DFT results

## transition state of the gas-phase reaction Ru(C2H5)Cp(CO)2 + SiF(OSiH3)3 → RuCpF(CO)2 + Si(OSiH3)3(CH2CH3), singlet path; second reactant: a molecular model of a fluoride; surface modeled: silica
ωB97X-D3(BJ) results
r_Ru–C (breaking bond): 3.02 Å
order of the breaking ruthenium-carbon bond from Mayer analysis: 0.14
r_Si–F (breaking bond): 1.83 Å
order of the breaking silicon-fluorine bond from Mayer analysis: 0.61
bond-forming Ru···F distance: 2.55 Å
Mayer bond order between the bond-forming Ru and F atoms: 0.16

## an isolated pair of neutral Kr and Ir atoms, lowest electronic state found
scalar-relativistic r2SCAN results
HOMO energy at 0.35 Å: -3.29 eV
HOMO energy at 0.4 Å: -4.08 eV
HOMO energy at 0.45 Å: -4.36 eV
HOMO energy at 0.5 Å: -3.98 eV
HOMO energy at 0.6 Å: -3.31 eV
HOMO energy at 0.7 Å: -3.20 eV

## isolated neutral Zn–Au atom pair, lowest-energy electronic state found
scalar-relativistic r2SCAN results
HOMO energy at 1.4 Å: -4.29 eV
HOMO energy at 1.5 Å: -4.42 eV
HOMO energy at 1.6 Å: -4.53 eV
HOMO energy at 1.8 Å: -4.75 eV
HOMO energy at 2 Å: -4.93 eV
HOMO energy at 2.2 Å: -5.09 eV

## a-InGaZnO (In:Ga:Zn = 2:3:1), O atom (bonded to 2 Ga and 1 Zn; 3.23 Å from the defect) at interstitial H (charge -1; as a hydroxyl; nearest metals Ga at 2.3 Å, Ga at 2.4 Å, Ga at 2.5 Å, In at 2.5 Å and In at 2.8 Å)
LAK on r2SCAN geometries results
remark: such values missed their lab check; a learned potential made the glass; it may ionize in a larger cell; metals trap two of the electrons, and in HSE06 such forms are almost never as stable as charge +1
NQCC C_Q for ¹⁷O: 5.06 MHz

## the gas-phase dissociative electron attachment e⁻ + SnCl3I → SnCl3⁻ + I
CCSD(T)//ωB97X-D3(BJ) results
remark: not checked against measurements
thermodynamic threshold energy at 0 K: -1.70 eV

## the gas-phase dissociation Rh(thd)(CO)⁺ → Rh(CO) + thd⁺ (rearranged), thd: 2,2,6,6-tetramethyl-3,5-heptanedionato
ωB97M-V//ωB97X-D3(BJ) results
remark: not checked against measurements
energy change on dissociation at 0 K: 2.14 eV

## single Ru atom adsorbed on a pseudomorphic Pt single layer on Ru(0001)
transition-state theory on RPBE with r2SCAN+rVV10's prefactor results
remark: not checked against measurements; the added element's arrangement is assumed; only a scale, as the barrier is under 3 kT
hop frequency per pathway in the easiest direction at 250 °C: 9.6e+10 s⁻¹
hop frequency per pathway in the easiest direction at 400 °C: 1.9e+11 s⁻¹

## a-InGaZnO (In:Ga:Zn = 5:1:6), In atom (bonded to 5 O at 2.07 to 2.20 Å), defect-free quenched configuration #2
r2SCAN with semicore states results
remark: such values missed their lab check, which had only other elements; a learned potential made the glass
¹¹⁵In quadrupolar coupling constant C_Q: 234 MHz

## cycloocta-1,5-diene adlayer on Rh(211), 1.78 nm² cell, cod: 1,5-cyclooctadiene
r2SCAN+rVV10//rev-vdW-DF2 results
remark: not checked against measurements; the slab's lower magnetic state isn't used
integral adsorption energy per adsorbate at 0.6 nm⁻² (negative if bound): -3.14 eV
integral adsorption energy per adsorbate at 1.1 nm⁻² (negative if bound): -3.12 eV
integral adsorption energy per adsorbate at 1.7 nm⁻² (negative if bound): -2.95 eV
integral adsorption energy per adsorbate at 2.2 nm⁻² (negative if bound): -2.83 eV
integral adsorption energy per adsorbate at 2.8 nm⁻² (negative if bound): -2.37 eV

## β-Si3N4, O in an interstitial position, charge -1, spin 1/2, about Cs symmetry, nucleus: O with 1 Si at 1.76 Å, part of the defect and with the most spin
HSE results
remark: this charge is never the stable one
¹⁷O principal hyperfine coupling constant (smallest in magnitude): 76.5 MHz
¹⁷O principal hyperfine coupling constant (middle by magnitude): 77.6 MHz
¹⁷O principal hyperfine coupling constant (largest in magnitude): -286 MHz
A_iso^core(¹⁷O): 104 MHz

## an isolated pair of neutral Al and Co atoms, lowest electronic state found, spin-unrestricted
scalar-relativistic Hartree-Fock results
remark: unlike r2SCAN's
twice the total spin projection (2S_z) at 0.5 Å: 2
twice the total spin projection (2S_z) at 1.1 Å: 4
twice the total spin projection (2S_z) at 1.2 Å: 4
twice the total spin projection (2S_z) at 1.3 Å: 4
twice the total spin projection (2S_z) at 1.4 Å: 4

## wurtzite GaN with Zn on 18.8% of the cation sites and compensating vacancies on 6.25% of the N sites, stress-free, one quasi-random Ga39Zn9N45 cell
GGA-PBEsol results
remark: not checked against measurements
lattice parameter a: 3.214 Å
cell length c: 5.227 Å

## InGaZnO4 (P2/m), substitutional Mg on the Zn site adjacent to a Zn antisite on the Ga site, Ga and Zn ordered in rows, charge 0, spin 1/2, about C1 symmetry, nucleus: Ga with 5 O at 1.88 to 2.00 Å, 1.94 Å from the atom with the most spin
DD-PBE0 on HSE06 geometries results
⁶⁹Ga quadrupole coupling constant: 24.0 MHz
spin density integrated over the atom's Voronoi cell: -0.011 electrons

## gas-phase reaction GeH3(NH2) → GeH2(NH2) + H
CCSD(T)//PBE0-D3(BJ) results
bond dissociation enthalpy (BDE) at 298 K: 344.1 kJ mol⁻¹

## wurtzite GaN (P63mc), Si on N's site, charge 0, spin 1/2, about C1 symmetry, nucleus: Ga with 3 N at 1.91 to 1.93 Å and 1 Si at 2.31 Å, 2.31 Å from the atom with the most spin
PBEsol on HSE06 geometries results
⁶⁹Ga quadrupole coupling constant: 26.2 MHz
spin density integrated over the atom's Voronoi cell: 0.136 electrons

## adlayer of dmbd on Al-terminated RuAl(100), 1.07 nm² cell, dmbd: 2,3-dimethylbutadiene
rev-vdW-DF2 results
remark: a forced packing, past saturation
work function Φ at 3.7 nm⁻²: 3.99 eV
q_Bader per adsorbate (average, 3.7 nm⁻²): -1.26 e
work function Φ at 4.7 nm⁻²: 3.86 eV
q_Bader per adsorbate (average, 4.7 nm⁻²): -1.21 e